Formula; Space group; Case; Theory; Result; lab value
HfMoS4; P-6m2, #187; -1.5% biaxial (0001) strain at constant perpendicular cell length; vdW-DF-C09; calculated band gap Eg 0.00 eV; -
ordered Sc0.5In0.5N; R-3m, #166; -; vdW-DF-cx; bulk modulus B0 189 GPa; -
AgInS2; P3m1; -; DFT-LDA; calculated band gap Eg 0.00 eV; AgInS2 (chalcopyrite, I-42d): band gap = 1.9 eV (298 K, low-temperature form)
CuPt-ordered GaP0.5As0.5; R3m, #160; fixed Al2PAs cell; DFT-LDA; calculated lowest direct band-gap energy E_dir 0.857 eV; GaP0.5As0.5 (alloy, F-43m): smallest direct gap = 2.04 eV (polycrystal, 1e+17 carriers per cm³, 300 K, electroreflectance)